At the r2SCAN meta-GGA level, TaW in Cmmm shows a D(E) averaged from about 0.2 eV below to about 0.2 eV above EF of 0.709 states/eV per atom and a mean Fermi velocity ⟨vF⟩ of 6.629 10⁵ m/s.

At the r2SCAN meta-GGA level, Mg2ZrTiO6 in P4/mmm shows a lowest zone-center optical phonon frequency (negative if imaginary) of -296.9 cm⁻¹.

According to DFT (PBE), CoAu2AgSn4 in P2/m has an E_form of -0.1 eV per atom.

At the LAK level, SbAgSn2Al2 in P-6m2 (under 3 GPa pressure) (remark: doubtful) shows a D(E) averaged from about 0.2 eV below to about 0.2 eV above EF of 0.335 states/eV per atom.